Calculated properties

We ran RPBE//r²SCAN+rVV10 on the reaction Ni* + 2 HCl(g) + 2 pyridine(g) → NiCl2(py)2(g) + H2(g) (py = pyridine) at the added Ni atom (originally bonded to 3 Ni) on Ni(111) with one atom added on the surface (1.30 nm² cell) (remark: not checked against measurements; a structure isn't fully relaxed; another spin state is close in energy) and found that its overall reaction energy per removed atom is -1.54 eV.
We ran HSE06-D3(BJ)//r²SCAN+rVV10 on the reaction Cu* + Br* + 2 CO(g) → Cu vacancy + CuBr(CO)2(g) at a top Cu atom (originally bonded to 3 Br) on (110) surface of CuBr (1.78 nm² cell) (remark: not checked against measurements; the whole slab distorted, so it may not be the real surface) and found that its overall reaction energy per removed atom is 0.97 eV.
We ran r²SCAN+rVV10 on the etch reaction GaF3(s) + 2 H2O(g) → GaF(OH)2(g) + 2 HF(g) of bulk GaF3 (R-3c) and found that its overall reaction energy per removed atom is 3.31 eV.
We ran RPBE//r²SCAN+rVV10 on the etch reaction SnF4(s) + 2 PEt3(g) → SnF4(PEt3)2(g) of solid SnF4 (I4/mmm) (remark: only r2SCAN+rVV10 has a lab check's verdict) and found that its overall reaction energy per removed atom is -1.40 eV.